Crystal & Symmetry & Functional & Remark & Enthalpy of formation [eV/atom] & experimental value \\
\hline
SbB2N3 & P63/mcm & r2SCAN+rVV10 & doubtful: it includes the strain energy of another functional's geometry & -0.46 & - \\
tetragonal In2PSb & P4/mmm, tetragonal & WC & - & 0.07 & - \\
CoPdSi2 & P4mm & DFT-PBEsol & doubtful: it includes the strain energy of another functional's geometry & -0.50 & - \\
tetragonal Ga2AlAs2Sb & I-4m2, tetragonal & PBEsol+D3(BJ) & - & -0.21 & - \\
monoclinic tantalum zirconium titanium oxide (TaZr2TiO8) & C2/m, monoclinic & DFT-PBEsol & - & -3.18 & - \\
monoclinic LiSbZr2O6 & C2/m, monoclinic & MACE-MPA-0 (machine-learned potential) & - & -2.67 & - \\
CuAu-ordered Ga2PAs & P-4m2 & DFT (r2SCAN) & - & -0.48 & - \\
monoclinic tantalum molybdenum nitride (TaMoN2) & C2/m, monoclinic & DFT-PBEsol & doubtful: it includes the strain energy of another functional's geometry & -0.93 & - \\
orthorhombic germanium telluride & - & DFT (r2SCAN) & doubtful: it includes the strain energy of another functional's geometry & -0.01 & GeTe (R3m): formation enthalpy = -33.5 kJ/mol, or -0.174 eV/atom \\
monoclinic Cu-Pd-Co-Pt compound CuPdCo4Pt2 & P2/m, monoclinic & DFT-PBEsol & - & 0.06 & - \\
rhombohedral cesium manganese zirconium fluoride (Cs2Mn3ZrF12) & R-3m, rhombohedral & PBE+U & - & -3.33 & - \\
orthorhombic silver sulfide & Cmce, orthorhombic & TPSS & doubtful: it includes the strain energy of another functional's geometry & 0.06 & Ag2S (α): formation enthalpy = -32.6 kJ/mol (298.15 K) \\
Ag2SnCSiO7 & P21/m & DFT-PBEsol & - & -1.47 & - \\
tetragonal indium zinc fluoride (In2ZnF4) & I4/mmm, tetragonal & DFT (r2SCAN) & - & -2.07 & - \\
Li2YInO4 & I-4m2 & DFT-PBE & - & -2.29 & - \\
trigonal AlBN2 & P3m1, trigonal & rev-vdW-DF2 & doubtful: it includes the strain energy of another functional's geometry & -1.11 & - \\
Na2Mn3GaO8 & C2/c & PBE+U & - & -1.99 & - \\
monoclinic Au-Fe compound Au3Fe & C2/m, monoclinic & DFT (LDA) & doubtful: it includes the strain energy of another functional's geometry & 0.20 & - \\
tetragonal HZO & I41/a, tetragonal & TPSS & doubtful: it includes the strain energy of another functional's geometry & -3.53 & - \\
tetragonal Ti-Ru-Ir-Al compound Ti2Ru4IrAl3 & P4mm, tetragonal & RPBE & doubtful: it includes the strain energy of another functional's geometry & -0.77 & - \\
CdHgZnS3 & P3m1 & DFT-PBE & - & -0.53 & - \\
monoclinic titanium tungsten oxide (TiW3O8) & P2/m, monoclinic & rVV10 & - & -2.31 & - \\
orthorhombic Cs2Pb2Cl3Br3 & Pmm2, orthorhombic & DFT (LDA) & doubtful: it includes the strain energy of another functional's geometry & -1.58 & - \\
monoclinic In2Al3BN6 & Cm, monoclinic & SevenNet-0 (machine-learned potential) & - & -0.68 & - \\